We ran LAK on r²SCAN geometries on a Zn atom (bonded to 4 O; to 5 O without the defect; 2.35 Å from the defect) at an O vacancy (charge 0; the missing O was bonded to 2 Ga and 2 Zn; nearest metals Ga at 1.2 Å, Ga at 1.6 Å, Zn at 2.4 Å, Zn at 2.4 Å and Zn at 3.4 Å) in a-GaZnO (Ga:Zn = 1:1) (remark: such values missed their lab check; a learned potential made the glass) and found that its quadrupole coupling C_Q of ⁶⁷Zn is 16.4 MHz.

When a Zn atom (bonded to 4 O; 3.91 Å from the defect) at interstitial H (charge -1; as H on metal; nearest metals Zn at 1.6 Å, In at 1.9 Å, Zn at 2.4 Å, Zn at 2.5 Å and Ga at 2.9 Å) in amorphous In-Ga-Zn oxide (In:Ga:Zn = 2:1:3) is calculated with HSE06 on r²SCAN geometries (remark: such values missed their lab check; a learned potential made the glass; usually not the lowest form at this charge), the quadrupole coupling C_Q of ⁶⁷Zn is -14.0 MHz.

When a Zn atom (bonded to 4 O; 3.97 Å from the defect) at an O vacancy holding one H (charge +1; as H on metal; the missing O was bonded to 4 Zn; nearest metals Zn at 1.9 Å, Zn at 1.9 Å, Zn at 2.1 Å, Zn at 2.6 Å and Zn at 3.2 Å) in a-InZnO (In:Zn = 1:5) is calculated with r2SCAN (remark: such values missed their lab check; a learned potential made the glass), the quadrupole coupling C_Q of ⁶⁷Zn is 20.5 MHz and the field-gradient asymmetry η is 0.64.

We ran HSE06 on r²SCAN geometries on a Zn atom (bonded to 4 O; 2.60 Å from the defect) at an O vacancy with one H 2.9 Å away (charge -1; as H on metal; the missing O was bonded to 1 Ga and 3 Zn; the metals nearest to the vacant site are Zn at 1.7 Å, Ga at 1.7 Å, Zn at 1.7 Å, Zn at 2.6 Å and Zn at 2.9 Å) in amorphous mixed oxide of indium, gallium and zinc in the atomic proportions 1:3:6 (remark: such values missed their lab check; a learned potential made the glass; metals trap two of the electrons, and in HSE06 such forms are almost never as stable as charge +1) and found that its quadrupole coupling C_Q of ⁶⁷Zn is 27.3 MHz.

We ran LAK on r²SCAN geometries on a Zn atom (bonded to 4 O at 1.90 to 2.07 Å) (the higher in coupling of 2 such) in a-GaZnO (Ga:Zn = 1:5) (defect-free, melt-quenched sample 3) (remark: such values missed their lab check; a learned potential made the glass) and found that its quadrupole coupling C_Q of ⁶⁷Zn is 27.7 MHz.

We ran r2SCAN on a Zn atom (bonded to 4 O; 3.05 Å from the defect) at an O vacancy (charge +2; the missing O was bonded to 1 In and 3 Zn; nearest metals Zn at 2.5 Å, In at 2.8 Å, Zn at 2.9 Å, Zn at 3.0 Å and Zn at 3.1 Å) in a-InZnO (In:Zn = 1:2) (remark: such values missed their lab check; a learned potential made the glass) and found that its quadrupole coupling C_Q of ⁶⁷Zn is 18.1 MHz and its field-gradient asymmetry η is 0.28.